Computed values

crystal	case	method	remark	core-level S 2p3/2 binding-energy shift (relative to S bonded to H and C in gaseous EtSH, after adding the adsorbate-free surface's work function) [eV]
bare Ta(110)	S atom (bonded to H and C, and to 2 Ta of the surface) of intact adsorbed EtSH, coverage 0.81 per nm²	PBEsol ΔSCF on r2SCAN+rVV10 geometries	not checked against measurements; at best metastable, as a reacted form is lower	-0.55